First-principles data

hybrid DFT (HSE06) gives palladium on the magnesium site (Pd_Mg) in periclase (MgO) (M_tot = 2 μ_B at q = 0, M_tot = 1 μ_B at q = -1) (remark: such values missed their lab check) a relaxation energy (charge 0, from the geometry of charge -1) of 1.34 eV, a Huang Rhys factor (charge 0, from the geometry of charge -1) of 20, an effective phonon energy (charge 0, along the 0/-1 configuration coordinate) of 59 meV, a relaxation energy (charge -1, from the geometry of charge 0) of 1.38 eV, a Huang Rhys factor (charge -1, from the geometry of charge 0) of 21 and an effective phonon energy (charge -1, along the 0/-1 configuration coordinate) of 60 meV. HISS gives Ag on Ga's site in zinc-blende GaAs (space group F-43m) (net spin 1 μB at charge -1 and 0 μB at charge -2) (remark: such values missed their lab check) a relaxation energy (charge -1, from the geometry of charge -2) of 0.13 eV, a Huang Rhys factor (charge -1, from the geometry of charge -2) of 8.2, an effective phonon energy (charge -1, along the -1/-2 configuration coordinate) of 14 meV, a relaxation energy (charge -2, from the geometry of charge -1) of 0.14 eV, a Huang Rhys factor (charge -2, from the geometry of charge -1) of 8.6 and an effective phonon energy (charge -2, along the -1/-2 configuration coordinate) of 15 meV. HISS gives the gold–gallium complex (Au_Si–Ga_Si) in c-Si (M_tot = 1 μ_B at q = -1, M_tot = 0 μ_B at q = -2) (remark: such values missed their lab check) a relaxation energy (charge -1, from the geometry of charge -2) of 0.16 eV, a Huang Rhys factor (charge -1, from the geometry of charge -2) of 9.9, an effective phonon energy (charge -1, along the -1/-2 configuration coordinate) of 16 meV, a relaxation energy (charge -2, from the geometry of charge -1) of 0.15 eV, a Huang Rhys factor (charge -2, from the geometry of charge -1) of 9.6 and an effective phonon energy (charge -2, along the -1/-2 configuration coordinate) of 15 meV. DD-r²SCAN predicts that iridium on the silicon site (Ir_Si) in zinc-blende Si0.5Ge0.5 (atomically ordered alloy, net magnetization 1 μB/cell (q = 0), 0 μB/cell (q = -1)) (remark: the same atoms are lower as another defect; the spin is unsure; such values missed their lab check) has a relaxation energy (charge 0, from the geometry of charge -1) of 0.18 eV, a Huang Rhys factor (charge 0, from the geometry of charge -1) of 14, an effective phonon energy (charge 0, along the 0/-1 configuration coordinate) of 13 meV, a relaxation energy (charge -1, from the geometry of charge 0) of 0.16 eV, a Huang Rhys factor (charge -1, from the geometry of charge 0) of 13 and an effective phonon energy (charge -1, along the 0/-1 configuration coordinate) of 12 meV. HISS predicts that a vacancy on the arsenic sublattice (V_As) in zinc-blende AlAs (M_tot = 1 μ_B at q = +2, M_tot = 0 μ_B at q = +1) (remark: one charge is never the lowest (negative U); such values missed their lab check) has a relaxation energy (charge +2, from the geometry of charge +1) of 0.73 eV, a Huang Rhys factor (charge +2, from the geometry of charge +1) of 41, an effective phonon energy (charge +2, along the +2/+1 configuration coordinate) of 17 meV, a relaxation energy (charge +1, from the geometry of charge +2) of 0.65 eV, a Huang Rhys factor (charge +1, from the geometry of charge +2) of 34 and an effective phonon energy (charge +1, along the +2/+1 configuration coordinate) of 19 meV. DFT (r2SCAN) gives a nitrogen-on-oxygen antisite (N_O) in Si2N2O (space group Cmc21) (M_tot = 1 μ_B at q = 0, M_tot = 0 μ_B at q = -1) (remark: such values missed their lab check) a relaxation energy (charge 0, from the geometry of charge -1) of 0.92 eV, a Huang Rhys factor (charge 0, from the geometry of charge -1) of 15, an effective phonon energy (charge 0, along the 0/-1 configuration coordinate) of 51 meV, a relaxation energy (charge -1, from the geometry of charge 0) of 1.05 eV, a Huang Rhys factor (charge -1, from the geometry of charge 0) of 18 and an effective phonon energy (charge -1, along the 0/-1 configuration coordinate) of 50 meV. DD-RSH-CAM predicts that aluminum in an interstitial position (Al_i) in ordered InAs0.25P0.75 (space group P-43m) (chemically ordered alloy) (remark: a lower state may be missing; unreliable, as a larger cell changes the relaxation energy greatly; this method missed its lab check on levels) has a relaxation energy (hole capture at charge +2) of 0.15 eV. hybrid DFT (HSE06) gives the magnesium–silicon complex (Mg_Si–Si_N) in beta-Si3N4 (space group P63/m) (3-fold Si-coordinated N site, mean distance 1.73 Å, total magnetic moment 1 μB for q = +2 and 0 μB for q = +1, metastable configuration for q = +2) (remark: such values missed their lab check) a relaxation energy (charge +2, from the geometry of charge +1) of 1.11 eV, a Huang Rhys factor (charge +2, from the geometry of charge +1) of 18, an effective phonon energy (charge +2, along the +2/+1 configuration coordinate) of 54 meV, a relaxation energy (charge +1, from the geometry of charge +2) of 1.24 eV, a Huang Rhys factor (charge +1, from the geometry of charge +2) of 22 and an effective phonon energy (charge +1, along the +2/+1 configuration coordinate) of 51 meV. HISS predicts that palladium on the zirconium site (Pd_Zr) in monoclinic ZrO2 (M_tot = 1 μ_B at q = +1, M_tot = 0 μ_B at q = 0) (remark: the same atoms are lower as another defect; such values missed their lab check) has a relaxation energy (charge +1, from the geometry of charge 0) of 1.20 eV, a Huang Rhys factor (charge +1, from the geometry of charge 0) of 33, an effective phonon energy (charge +1, along the +1/0 configuration coordinate) of 31 meV, a relaxation energy (charge 0, from the geometry of charge +1) of 1.15 eV, a Huang Rhys factor (charge 0, from the geometry of charge +1) of 30 and an effective phonon energy (charge 0, along the +1/0 configuration coordinate) of 33 meV. hybrid DFT (HSE06) predicts that Y on Hf's site next to interstitial H in monoclinic HfO2 (space group P21/c) (net spin 1 μB at charge -1 and 0 μB at charge -2, in a metastable form at charge -2) (remark: one charge is never the lowest (negative U); the pair isn't bound at some charges; one charge would lose its carrier to a band; such values missed their lab check) has a relaxation energy (charge -1, from the geometry of charge -2) of 0.79 eV, a Huang Rhys factor (charge -1, from the geometry of charge -2) of 22, an effective phonon energy (charge -1, along the -1/-2 configuration coordinate) of 28 meV, a relaxation energy (charge -2, from the geometry of charge -1) of 0.57 eV, a Huang Rhys factor (charge -2, from the geometry of charge -1) of 14 and an effective phonon energy (charge -2, along the -1/-2 configuration coordinate) of 27 meV. hybrid DFT (HSE06) predicts that a vacancy on the oxygen sublattice (V_O) in tetragonal GeO2 (M_tot = 0 μ_B at q = +2, M_tot = 1 μ_B at q = +1) (remark: one charge is never the lowest (negative U); such values missed their lab check) has a relaxation energy (charge +2, from the geometry of charge +1) of 1.38 eV, a Huang Rhys factor (charge +2, from the geometry of charge +1) of 30, an effective phonon energy (charge +2, along the +2/+1 configuration coordinate) of 40 meV, an effective phonon energy (charge +1, along the +2/+1 configuration coordinate) of 41 meV and an emission width at 0 K (hole capture at charge +1) of 0.64 eV. HISS predicts that the sulfur–nitrogen complex (S_C–N_i) in 4H-SiC (C(h) site, total magnetization 1 μ_B (q = 0) and 0 μ_B (q = -1), metastable structure at q = -1) (remark: one charge is never the lowest (negative U); such values missed their lab check) has a relaxation energy (charge 0, from the geometry of charge -1) of 0.54 eV, a Huang Rhys factor (charge 0, from the geometry of charge -1) of 8.9, an effective phonon energy (charge 0, along the 0/-1 configuration coordinate) of 55 meV, a relaxation energy (charge -1, from the geometry of charge 0) of 0.29 eV, a Huang Rhys factor (charge -1, from the geometry of charge 0) of 4.7 and an effective phonon energy (charge -1, along the 0/-1 configuration coordinate) of 52 meV. HISS gives Co on B's site in BN (space group F-43m) (net spin 2 μB at charge 0 and 3 μB at charge -1) (remark: such values missed their lab check) a relaxation energy (charge 0, from the geometry of charge -1) of 0.56 eV, a Huang Rhys factor (charge 0, from the geometry of charge -1) of 5.7, an effective phonon energy (charge 0, along the 0/-1 configuration coordinate) of 86 meV, a relaxation energy (charge -1, from the geometry of charge 0) of 0.61 eV, a Huang Rhys factor (charge -1, from the geometry of charge 0) of 6.0 and an effective phonon energy (charge -1, along the 0/-1 configuration coordinate) of 89 meV. HISS predicts that nitrogen on the oxygen site (N_O) in C-type Y2O3 (M_tot = 2 μ_B at q = +3, M_tot = 1 μ_B at q = +2) (remark: it has rearranged away from the named sites; one charge is never the lowest (negative U); such values missed their lab check) has a relaxation energy (charge +3, from the geometry of charge +2) of 1.45 eV, a Huang Rhys factor (charge +3, from the geometry of charge +2) of 33, an effective phonon energy (charge +3, along the +3/+2 configuration coordinate) of 40 meV, a relaxation energy (charge +2, from the geometry of charge +3) of 1.43 eV, a Huang Rhys factor (charge +2, from the geometry of charge +3) of 34 and an effective phonon energy (charge +2, along the +3/+2 configuration coordinate) of 38 meV. hybrid DFT (HSE06) gives nitrogen on the oxygen site (N_O) in HfSiO4 (space group I41/amd) (spin-polarized, total moment 2 μB at charge state +3 and 1 μB at charge state +2, not the lowest-energy structure but a metastable one at charge state +2) (remark: one charge is never the lowest (negative U); the same atoms are lower as another defect; the spin is unsure; such values missed their lab check) a relaxation energy (charge +3, from the geometry of charge +2) of 1.64 eV, a Huang Rhys factor (charge +3, from the geometry of charge +2) of 54, an effective phonon energy (charge +3, along the +3/+2 configuration coordinate) of 26 meV, a relaxation energy (charge +2, from the geometry of charge +3) of 1.98 eV, a Huang Rhys factor (charge +2, from the geometry of charge +3) of 47 and an effective phonon energy (charge +2, along the +3/+2 configuration coordinate) of 38 meV. DFT (r2SCAN) predicts that lead on the gallium site (Pb_Ga) in monoclinic Ga2O3 (Ga site with O coordination number 6 and average bond distance 2.00 Å, supercell moment 0 μB for charge +1, 1 μB for charge 0) (remark: one charge is never the lowest (negative U); such values missed their lab check) has a relaxation energy (charge +1, from the geometry of charge 0) of 1.11 eV, a Huang Rhys factor (charge +1, from the geometry of charge 0) of 26, an effective phonon energy (charge +1, along the +1/0 configuration coordinate) of 37 meV and an effective phonon energy (charge 0, along the +1/0 configuration coordinate) of 32 meV. hybrid DFT (HSE06) predicts that the magnesium–vacancy complex (Mg_Zn–V_In) in InGaZnO4 (space group P2/m) (cation-ordered structure, In site coordinated by 6 O, average distance 2.19 Å, total magnetic moment 2 μB for q = -1 and 1 μB for q = -2) (remark: the same atoms are lower as another defect; from an extrapolated curve; such values missed their lab check) has a relaxation energy (charge -1, from the geometry of charge -2) of 1.03 eV and a Huang Rhys factor (charge -1, from the geometry of charge -2) of 32. HISS gives Cl on O's site in Cu2O (space group Pn-3m) (net spin 0 μB at charge +1 and 1 μB at charge 0) (remark: it has rearranged away from the named sites; one charge is never the lowest (negative U); such values missed their lab check) a relaxation energy (charge +1, from the geometry of charge 0) of 1.44 eV. hybrid DFT (HSE06) gives Be on Al's site in α-Al2O3 (space group R-3c) (net spin 3 μB at charge +2 and 2 μB at charge +1) (remark: the spin is unsure; from an extrapolated curve; such values missed their lab check) a relaxation energy (charge +2, from the geometry of charge +1) of 1.15 eV and a Huang Rhys factor (charge +2, from the geometry of charge +1) of 17. hybrid DFT (HSE06) predicts that interstitial O in HfZrO4 (space group Pc) (net spin 0 μB at charge 0 and 1 μB at charge -1) (remark: a lower electronic state was found; one charge is never the lowest (negative U); from an extrapolated curve; such values missed their lab check) has a relaxation energy (charge -1, from the geometry of charge 0) of 3.95 eV and a Huang Rhys factor (charge -1, from the geometry of charge 0) of 90. hybrid DFT (HSE06) gives substitutional selenium (Se_C) in diamond (C) (spin-polarized, total moment 0 μB at charge state 0 and 1 μB at charge state -1, not the lowest-energy structure but a metastable one at charge state 0) (remark: such values missed their lab check) a relaxation energy (charge 0, from the geometry of charge -1) of 0.21 eV, a Huang Rhys factor (charge 0, from the geometry of charge -1) of 3.3, an effective phonon energy (charge 0, along the 0/-1 configuration coordinate) of 65 meV, a relaxation energy (charge -1, from the geometry of charge 0) of 0.19 eV, a Huang Rhys factor (charge -1, from the geometry of charge 0) of 3.1 and an effective phonon energy (charge -1, along the 0/-1 configuration coordinate) of 61 meV. hybrid DFT (HSE06) predicts that iridium on the gallium site (Ir_Ga) in zinc-blende GaP (M_tot = 1 μ_B at q = +1, M_tot = 0 μ_B at q = 0) (remark: the spin is unsure; such values missed their lab check) has a relaxation energy (charge +1, from the geometry of charge 0) of 0.25 eV, a Huang Rhys factor (charge +1, from the geometry of charge 0) of 26, an effective phonon energy (charge +1, along the +1/0 configuration coordinate) of 9 meV, a relaxation energy (charge 0, from the geometry of charge +1) of 0.25 eV, a Huang Rhys factor (charge 0, from the geometry of charge +1) of 17 and an effective phonon energy (charge 0, along the +1/0 configuration coordinate) of 13 meV. DD-r²SCAN gives P on S's site in zinc-blende ZnS (space group F-43m) (net spin 1 μB at charge +2 and 0 μB at charge +1) (remark: one charge is never the lowest (negative U); from an extrapolated curve; such values missed their lab check) a relaxation energy (charge +2, from the geometry of charge +1) of 0.58 eV and a Huang Rhys factor (charge +2, from the geometry of charge +1) of 38. DFT (r2SCAN) predicts that the carbon–germanium complex (C_Si–Ge_Si) in α-quartz SiO2 (space group P3221) (M_tot = 0 μ_B at q = 0, M_tot = 1 μ_B at q = -1) (remark: one charge is never the lowest (negative U); from an extrapolated curve; such values missed their lab check) has a relaxation energy (charge -1, from the geometry of charge 0) of 2.64 eV.